{"compound": "Mo₃W₂S₉Se", "system": "two-dimensional (2D) nanosheet", "method": "r2SCAN", "lattice constant a [Å]": 3.196, "unit-cell edge length b [Å]": 27.67, "distance between the outermost atomic planes [Å]": 3.331}
{"compound": "rhombohedral In₂Zn₂Mg₂Sr", "space_group": "R-3m", "system": "neutral missing Zn atom, supercell size: 49 atoms", "method": "r2SCAN", "electronic DOS in a window of about ±0.4 eV centered on the Fermi energy [states/eV per atom]": 0.296}
{"compound": "orthorhombic GeCu₂O₄", "space_group": "Fddd", "system": "Ta atom occupying a Ge lattice site, sublattice concentration 1/4", "method": "r2SCAN", "remark": "not the ground state", "net spin magnetisation per cell [μB]": 7, "highest spin magnetic moment among all atomic sites [μB]": 0.602}
{"compound": "trigonal Pd₂Si", "space_group": "P31m", "system": "Ge atom occupying a Pd lattice site (4-fold site), sublattice concentration 1/18", "method": "HSE06", "energy of substitution [eV]": 3.30}
{"compound": "Ge5Si", "space_group": "P21", "system": "neutral Ge vacancy (site 4 of 5), 24-atom cell, Si-rich", "method": "r2SCAN", "energy of formation [eV]": 2.65}
{"compound": "orthorhombic ZnAu₂SiSe₄", "space_group": "Pmn2₁", "method": "r2SCAN", "formation enthalpy [eV per atom]": -0.33}
{"compound": "tetragonal Pd₅ZrSc₄(110) surface", "space_group": "P4/mmm", "system": "film thickness 4.6 Å", "method": "PBEsol", "E_vac − EF [eV]": 3.47}
{"compound": "tetragonal Ni₃Pt₂Fe₃Mn₂", "space_group": "P4mm", "method": "PBEsol", "remark": "not the ground state", "net spin moment [μB per atom]": 1.46}
{"compound": "tetragonal Zn₄CdTe₅", "space_group": "I-4", "method": "bond-order (force field)", "B0 [GPa]": 51}
{"compound": "V8N", "space_group": "P42/mnm", "method": "r2SCAN", "formation enthalpy [eV per atom]": -0.39}
{"compound": "tetragonal PdPtFe₂(110) surface", "space_group": "P4/mmm", "system": "film thickness 9.5 Å", "method": "PBEsol", "electronic DOS in a window of about ±0.2 eV centered on the Fermi energy [states/eV per atom]": 0.828, "spin polarization around the Fermi energy [%]": -60.36, "highest spin magnetic moment among all atomic sites [μB]": 3.155}
{"compound": "NiAs-type AlP", "system": "Mn atom occupying an Al lattice site, sublattice concentration 1/18", "method": "PBEsol", "electronic DOS in a window of about ±0.4 eV centered on the Fermi energy [states/eV per atom]": 0.207, "spin polarization around the Fermi energy [%]": -18.49, "net spin magnetisation per cell [μB]": 2.691, "highest spin magnetic moment among all atomic sites [μB]": 2.579}
{"compound": "Hf2PdNiSi4", "space_group": "Pm", "system": "neutral Ni-on-Pd antisite, 32-atom cell, from the pure elements", "method": "HSE06", "remark": "doubtful: it includes the strain energy of another functional's geometry", "energy of formation [eV]": 0.42}
{"compound": "tetragonal BiCa₈Sb₅", "space_group": "I-4", "system": "neutral Ca self-interstitial, supercell size: 28 atoms", "method": "r2SCAN", "electronic DOS in a window of about ±0.4 eV centered on the Fermi energy [states/eV per atom]": 0.424}
{"compound": "scheelite-type ZrSiO₄", "system": "Li atom occupying a Si lattice site, sublattice concentration 1/4", "method": "PBEsol+SOC", "net spin magnetisation per cell [μB]": 2.999, "highest spin magnetic moment among all atomic sites [μB]": 0.506, "maximum on-site orbital magnetic moment (absolute value) [μB]": 0.003}
{"compound": "stannite HgCu₂GeS₄", "system": "Pb atom occupying a Hg lattice site, sublattice concentration 1/4", "method": "PBEsol", "calculated highest occupied to lowest unoccupied eigenvalue gap [eV]": 0.000}
{"compound": "tetragonal Ni₂SrSi₂(101) surface", "space_group": "I4/mmm", "system": "film thickness 11.2 Å", "method": "rMS-RPBEl", "E_vac − EF [eV]": 4.20}
{"compound": "cubic WV", "space_group": "Fd-3m", "method": "r2SCAN", "electronic DOS in a window of about ±0.4 eV centered on the Fermi energy [states/eV per atom]": 0.949}
{"compound": "hexagonal WZnN₂(11-20) surface", "space_group": "P6₃/mmc", "system": "film thickness 5.8 Å", "method": "HSE06", "surface energy γ [J m-2]": 2.78}
{"compound": "rhombohedral Mg₆S₅Se", "space_group": "R3", "method": "r2SCAN", "formation enthalpy [eV per atom]": -1.63}
{"compound": "monoclinic CrBa₅N₅", "space_group": "C2/m", "system": "Si atom occupying a N lattice site (site 1 of 3), sublattice concentration 1/20", "method": "PET-OMat-S (machine-learned potential)", "energy of substitution [eV]": 2.01}
{"compound": "Bi3Sb3O3AsS5", "space_group": "Cm", "system": "close pair", "method": "PBEsol+D3(BJ)", "remark": "doubtful: it includes the strain energy of another functional's geometry", "pair interaction energy E_int (negative values indicate attraction) [eV]": 0.051}
{"compound": "trigonal Mo₂NbHfN₄", "space_group": "P3m1", "system": "neutral Nb-on-Hf antisite, supercell size: 32 atoms", "method": "r²SCAN+SOC", "electronic DOS in a window of about ±0.4 eV centered on the Fermi energy [states/eV per atom]": 0.475}
{"compound": "tetragonal Cu₃AgPt", "space_group": "I4mm", "system": "neutral interstitial H atom, supercell size: 25 atoms", "method": "HSE06", "remark": "doubtful", "electronic DOS in a window of about ±0.4 eV centered on the Fermi energy [states/eV per atom]": 0.264}